Calculated properties

crystal  space group  method  result
LaThBi  I4/mmm  r²SCAN+rVV10  mass density 9.73 g/cm3; energy of cohesion 5.19 eV per atom; electronic DOS g(E_F) 0.826 per eV per atom
MnFe3Co2Si2  P-4m2  PBE  magnetization M 1.12 Bohr magnetons per atom